DFT results

- Ag2Cl3 (C2/c): r²SCAN+rVV10 volume 22.4 Å³ per atom
- Zr2Ir3Ga9 (Cmcm): r2SCAN meta-GGA states at Fermi level with spin-orbit coupling 0.15 per eV per atom
- FeNi₂RhN (P4/mmm, No. 123): r2SCAN meta-GGA mean Bader basin volume (Fe) 9.5 Å³, mean Bader basin volume (Ni) 9.9 Å³, mean Bader basin volume (Rh) 16.9 Å³, mean Bader basin volume (N) 7.9 Å³
- Pr₂HfS₅ (Pnma, No. 62): r2SCAN meta-GGA (remark: 4f levels left out) energy above hull 0.0 meV/atom, density 5.93 g/cm³, formation energy with spin-orbit coupling -2.184 eV/atom
- KBH₄ (potassium borohydride) (R3̄m, No. 166): r2SCAN meta-GGA electron mass (in the ab plane) 0.63 m_e, electron mass (along c) 0.62 m_e
- CsTlCrO₄ (P2₁/m, No. 11): HSE06 hybrid DFT theoretical band gap 3.46 eV
- Rb₄BiPu₃O₁₂ (I4/mmm, No. 139): r2SCAN meta-GGA magnetisation 0.18 T
- Sc₄MgAgAl₂ (R3̄m, No. 166): r2SCAN meta-GGA mean interband ε2 from 800 to 2500 nm 30